ωB97M-V/C-PCM//B3LYP-D4 run on oxidation of the Si–C bond in Si(OH)F₂-CH₃ (a cluster model of a low-k organosilicate dielectric) by aqueous H₂O₂, extra explicit H2O: 3, etchant: 1 mol/L, reaction type: multistep oxidation (remark: this method missed its lab check; in ωB97M-V/SMD it lies below a neighboring minimum, so is no barrier from that side) finished: Gibbs free energy difference ΔG at 25 °C of transition state 1 (Si-O formation accompanied by H transfer) with respect to the sum of the isolated reactants = 55.4 kJ mol⁻¹
ωB97M-V/SMD//B3LYP-D4 run on the aqueous oxidation of the Ge-Se bond of GeH2(OH)-SeGeH3 (a cluster model of GeSe) by H2O2, 3 further explicit waters, etchant at 1 mol/L, multistep oxidation (remark: this method missed its lab check; probably too high, as this functional overestimates saddles with a long O-O bond) finished: ΔG‡(TS1) vs. separated reactants, Se-O forms, O-O breaks, 2 H transfers, 25 °C = 143.0 kJ mol⁻¹